Simulation summary

trigonal Ga₂AlN₂As (P3m1, #156); DFT-LDA (remark: doubtful: it includes the strain energy of another functional's geometry); E_form -0.5 eV/atom
rhombohedral Ir₁₂Te₃₁Se (R3, #146); r²SCAN; average DOS within approximately ±0.4 eV of the Fermi level 0.314 states/eV per atom